Calculated properties

[r2SCAN+rVV10] OH-terminated amorphous Ta2O5 (4.7 OH nm⁻²), Cl atom (bonded to Hf; accepting an H bond from O; one of 3 alike) of intact adsorbed HfCl4, surface coverage 0.79 nm⁻² (remark: one small patch, and a learned potential made the glass; the surface is metastable, as it has a lower form): interatomic distance between bonded Cl and Hf atoms = 2.41 Å, H-bond distance as acceptor, measured to the H on the donor O = 2.27 Å, Δz above the uppermost heavy atom of the adsorbate-free surface = 0.0 Å
[r2SCAN+rVV10] OH-terminated m-ZrO2(-111) (4.5 bridging OH nm⁻²), Cl atom (in Cl2Hf; bonded to Hf, and to Zr of the surface) of the adsorbed product of the step O-H* + O-HfCl3* → (O)2HfCl2* + HCl (earlier: HfCl4 binds at O-H and loses Cl as HCl), surface coverage 0.75 nm⁻² (remark: the product may have lower forms): interatomic distance between bonded Cl and Hf atoms = 2.51 Å, interatomic distance of the Cl-Zr bond (adsorbate to substrate) = 2.77 Å, Δz above the uppermost heavy atom of the adsorbate-free surface = 1.2 Å